| compound | method | E − E_start [eV] |
|---|---|---|
| Si: the Si(001) surface with 1 O, 1 Si and 1 H added, structure a86a95 | PBEsol | -1.34 |